{"compound": "tetragonal germanium oxide", "system": "F_O–N_O pair, in its lowest form at each charge", "method": "DD-r²SCAN", "remark": "the supercell may bias an open shell's anisotropy; not checked against measurements", "formation energy shift per percent of tensile biaxial (001) strain, q = +1, at EF = EV [meV/%]": -63, "formation energy change per unit tensile strain under [100] uniaxial stress, q = +1, EF at the valence band maximum [meV/%]": -16}
{"compound": "HfF4(100)", "system": "reaction Hf(C2H5)4* → Hf vacancy + Hf(C2H5)4(g) at a top Hf atom (originally bonded to 6 F), 1.52 nm² cell", "method": "HSE06-D3(BJ)//r²SCAN+rVV10", "remark": "not checked against measurements", "ΔE_des of the etch product [eV]": 1.00}
{"compound": "clean W(110) surface", "system": "N atom (bonded to 2 C and Hf) of intact adsorbed Hf(NMe2)4, coverage 0.88 per nm²", "method": "r²SCAN ΔSCF on r²SCAN+rVV10 geometries", "remark": "not checked against measurements; at best metastable, as a reacted form is lower", "initial-state contribution to the N 1s core-level shift relative to N bonded to 2 C and Hf in gas-phase Hf(NMe2)4, with the work function of the adsorbate-free surface added [eV]": 1.71}
{"compound": "aqueous conversion of [LaF5(OH)]³⁻ (octahedral, singlet) to [LaF5(OH)]³⁻ (trigonal prismatic, singlet)", "method": "ωB97M-V/SMD//B3LYP-D4 with 12 explicit outer waters and a learned potential's vibrations", "remark": "not checked against measurements; unsure by about 10 kJ/mol", "Gibbs energy change under standard-state conditions at 25 °C [kJ/mol]": 17.0}
{"compound": "gas-phase reaction SiBr2Cl2 → SiBr2Cl + Cl", "method": "a collision-limit estimate on r²SCAN-D4//PBE0-D3(BJ) with Lindemann falloff", "remark": "not checked against measurements", "log10 of the upper limit to the rate constant in s⁻¹ at 300 °C in 100 Pa of N2": -22.3}
{"compound": "cleavage of the Ru(CO)(NH3)–CO bond in gas-phase Ru(CO)2(NH3)", "method": "CCSD(T)//ωB97X-D3(BJ)", "remark": "not checked against measurements", "bond dissociation energy at 0 K [eV]": 2.12}
{"compound": "O vacancy capturing one H in amorphous In-Zn-O (In:Zn = 1:5)", "system": "charge +1, with H bonded to Zn at 1.69 Å, Zn at 1.72 Å, and 2.87 Å from the nearest O", "method": "r²SCAN", "remark": "a learned potential made the glass; this method's wavenumbers just missed their lab check", "highest harmonic vibrational frequency of H [cm-1]": 1421, "Bader charge of H [e]": -0.45}
{"compound": "gaseous pentakis(dimethylamido)tantalum (Ta(NMe2)5)", "system": "C atom (bonded to 3 H and N; one of 10 alike), isolated molecule", "method": "HSE06 ΔSCF on r²SCAN+rVV10 geometries", "remark": "its lab check passed, but lacked some of these elements", "C 1s CEBE (vs. vacuum, calibrated to one measured line) [eV]": 290.66, "XPS chemical shift of C 1s vs. C bonded to 4 H in CH4(g) [eV]": -0.18}